Compound; Symmetry; Method; Bulk elastic modulus [GPa]
Cd2SnGeN4; Pmn21, No. 31; r2SCAN; 145
Sr5Si2P; I4/mcm, No. 140; r2SCAN+rVV10; 38